Calculated properties

Crystal & System & Method & Remark & Result \\
\hline
NH$_2$/NH-terminated amorphous Si$_3$N$_4$ (4.3 NH$_2$/nm², 4.3 NH/nm²) & reaction N-H* + MoCl5 → N-MoCl4* + HCl at a full inhibitor layer of CF3COOH (bound by CF3COOH + NH2* → C2O2F3* + NH3; 3.4 per nm²), 10 Pa gas pressure, 1.16 nm² cell & transition-state theory on r2SCAN+rVV10 & not checked against measurements; its edge-sharing tetrahedra may be unusually reactive; one patch of a glass that a learned potential made; the slab has a lower form; with estimated vibrations & Arrhenius E$_a$ of the reaction from the adsorbed state at 400 °C 2.01 eV; log10 of the prefactor of the reaction from the adsorbed state in s⁻¹ at 400 °C 10.7; log10 k$_{fwd}$ (k$_{fwd}$ in s⁻¹, adsorbed reactant) at 400 °C -4.4; log10(k_−1/s⁻¹) for the reverse step at 400 °C -0.9; log10 of the reactive sticking coefficient at 400 °C -16.8 \\
Ru(0001) precovered with one monolayer of H in threefold fcc hollows & reaction SiMe3(NMe2) → C5H14NSi* + H* (by C-H scission; SiMe3(NMe2) = (dimethylamino)trimethylsilane), 10 Pa gas pressure, 1.01 nm² cell & transition-state theory on r2SCAN+rVV10 & this method missed its lab check on sticking probabilities; a structure isn't fully relaxed; another reaction may be faster; the saddle may be that of another motion & Arrhenius E$_a$ of the reaction from the adsorbed state at 250 °C 1.30 eV; log10 of the prefactor of the reaction from the adsorbed state in s⁻¹ at 250 °C 12.1; log10 k$_{fwd}$ (k$_{fwd}$ in s⁻¹, adsorbed reactant) at 250 °C -0.4; log10(k_−1/s⁻¹) for the reverse step at 250 °C 10.0; log10 of the reactive sticking coefficient at 250 °C -11.4 \\
clean TiN(100) & reaction IiPr → C9H15N2* + H* (by C-H scission, on the surface's metal atoms; IiPr = 1,3-diisopropylimidazol-2-ylidene), 10 Pa gas pressure, 1.16 nm² cell & transition-state theory on r2SCAN+rVV10 & this method missed its lab check on sticking probabilities; crowded by its periodic images & Arrhenius E$_a$ of the reaction from the adsorbed state at 250 °C 1.55 eV; log10 of the prefactor of the reaction from the adsorbed state in s⁻¹ at 250 °C 12.2; log10 k$_{fwd}$ (k$_{fwd}$ in s⁻¹, adsorbed reactant) at 250 °C -2.7 \\
clean W(110) & reaction Mo(NtBu)2(NMe2)2 → Mo(NtBu)2(NMe2)* + NMe2* (Mo(NtBu)2(NMe2)2 = bis(tert-butylimido)bis(dimethylamido)molybdenum) at a full inhibitor layer of butanal (bound by butanal → C4H7O* + ½ H2; 4.0 per nm²), less one molecule per cell,, 10 Pa gas pressure, 1.48 nm² cell & transition-state theory on rev-vdW-DF2//r2SCAN+rVV10 & not checked against measurements; the inhibitors move aside, over an unknown barrier; with estimated vibrations & Arrhenius E$_a$ of the reaction from the adsorbed state at 250 °C 1.88 eV; log10 k$_{fwd}$ (k$_{fwd}$ in s⁻¹, adsorbed reactant) at 250 °C -8.8; log10(k_−1/s⁻¹) for the reverse step at 250 °C 0.0; base-10 logarithm of the per-site forward rate in s⁻¹ at 250 °C, assuming no reverse reaction -17.0 \\
methylated amorphous SiO2 (a model of SiOCH), with 2.8 Si-CH3 and 1.4 OH per nm² & reaction OH* + CF3C2H4SH → C3H4F3S* + H2O, 1.45 nm² cell, gas at 10 Pa & transition-state theory on optB88-vdW//r2SCAN+rVV10 & r2SCAN+rVV10 missed its lab check on sticking probabilities; one patch of a glass that a learned potential made; the slab may have a lower form & Arrhenius E$_a$ of the reaction from the adsorbed state at 250 °C 1.71 eV; log10 k$_{fwd}$ (k$_{fwd}$ in s⁻¹, adsorbed reactant) at 250 °C -4.7; log10(k_−1/s⁻¹) for the reverse step at 250 °C 2.8; log10 of the reactive sticking coefficient at 250 °C -14.4 \\
amorphous Al$_2$O$_3$ surface with an OH density of 7.2 nm⁻² & reaction O-H* + Ru(cymene)(chd) → O-Ru(cymene)(chd·H)* (Ru(cymene)(chd) = (1,3-cyclohexadiene)(p-cymene)ruthenium), 10 Pa gas pressure, 1.11 nm² cell & transition-state theory on ωB97M-V//r2SCAN+rVV10 & r2SCAN+rVV10 missed its lab check on sticking probabilities; a lower path may exist; crowded by its periodic images; includes a surface proton's move; one patch of a glass that a learned potential made; the saddle may be that of another motion; the slab has a lower form & Arrhenius E$_a$ of the reaction from the adsorbed state at 250 °C 0.98 eV; log10 k$_{fwd}$ (k$_{fwd}$ in s⁻¹, adsorbed reactant) at 250 °C 2.1; base-10 logarithm of the per-site forward rate in s⁻¹ at 250 °C, assuming no reverse reaction 0.1 \\
amorphous HfO$_2$ surface with an OH density of 6.7 nm⁻² & reaction OH* + aniline → NHPh* + H2O, 10 Pa gas pressure, 1.19 nm² cell & transition-state theory on ωB97M-V//r2SCAN+rVV10 & r2SCAN+rVV10 missed its lab check on sticking probabilities; one patch of a glass that a learned potential made & Arrhenius E$_a$ of the reaction from the adsorbed state at 250 °C 1.08 eV; log10 k$_{fwd}$ (k$_{fwd}$ in s⁻¹, adsorbed reactant) at 250 °C 2.8; log10(k_−1/s⁻¹) for the reverse step at 250 °C 12.5; log10 of the reactive sticking coefficient at 250 °C -3.7 \\
bare Pt(111) & reaction Hf(NMe2)4 → C8H23HfN4* + H* (by C-H scission; Hf(NMe2)4 = tetrakis(dimethylamido)hafnium) at a full inhibitor layer of 3-hexyne (bound by hexyne → C6H9* + ½ H2; 3.0 per nm²), less one molecule per cell,, 1.67 nm² cell, gas at 10 Pa & transition-state theory on r2SCAN+rVV10 & not checked against measurements; with estimated vibrations & Arrhenius E$_a$ of the reaction from the adsorbed state at 250 °C 0.38 eV; log10 of the prefactor of the reaction from the adsorbed state in s⁻¹ at 250 °C 9.2; log10 k$_{fwd}$ (k$_{fwd}$ in s⁻¹, adsorbed reactant) at 250 °C 5.6; log10(k_−1/s⁻¹) for the reverse step at 250 °C 6.6; log10 of the reactive sticking coefficient at 250 °C -3.6 \\
clean Mo(110) & reaction Ru(EtCp)2 → C14H17Ru* + H* (by C-H scission; Ru(EtCp)2 = bis(ethylcyclopentadienyl)ruthenium), 10 Pa gas pressure, 1.12 nm² cell & transition-state theory on r2SCAN+rVV10 & this method missed its lab check on sticking probabilities; crowded by its periodic images; the adsorbed molecule has a nearly broken bond & Arrhenius E$_a$ of the reaction from the adsorbed state at 250 °C 0.26 eV; log10 of the prefactor of the reaction from the adsorbed state in s⁻¹ at 250 °C 13.5; log10 k$_{fwd}$ (k$_{fwd}$ in s⁻¹, adsorbed reactant) at 250 °C 11.0 \\
amorphous Ta$_2$O$_5$ surface with an OH density of 4.7 nm⁻² & reaction O-H* + HfCl4 → O-HfCl3* + HCl at a full inhibitor layer of trimethoxy(propyl)silane (bound by Si(nPr)(OMe)3 + H* → SiC5H13O2* + CH4O; 1.6 per nm²), 10 Pa gas pressure, 1.27 nm² cell & transition-state theory on ωB97M-V//r2SCAN+rVV10 & not checked against measurements; one patch of a glass that a learned potential made; the slab has a lower form; with estimated vibrations & Arrhenius E$_a$ of the reaction from the adsorbed state at 250 °C 0.71 eV; log10 k$_{fwd}$ (k$_{fwd}$ in s⁻¹, adsorbed reactant) at 250 °C 6.2; log10(k_−1/s⁻¹) for the reverse step at 250 °C 8.9; E$_A$ (Arrhenius) for volatile product desorption at 250 °C 0.31 eV; log10 of the desorption rate constant of the gaseous product in s⁻¹ at 250 °C 12.5; log10 of the reactive sticking coefficient at 250 °C 0.0 \\
bare Co(0001) & reaction Mo(NMe2)4 → C8H23MoN4* + H* (by C-H scission; Mo(NMe2)4 = tetrakis(dimethylamido)molybdenum), 0.84 nm² cell, gas at 10 Pa & transition-state theory on rev-vdW-DF2//r2SCAN+rVV10 & this method missed its lab check on sticking probabilities; crowded by its periodic images; with estimated vibrations & Arrhenius E$_a$ of the reaction from the adsorbed state at 250 °C 0.57 eV; log10 k$_{fwd}$ (k$_{fwd}$ in s⁻¹, adsorbed reactant) at 250 °C 8.1; log10(k_−1/s⁻¹) for the reverse step at 250 °C 1.6; log10 of the reactive sticking coefficient at 250 °C 0.0 \\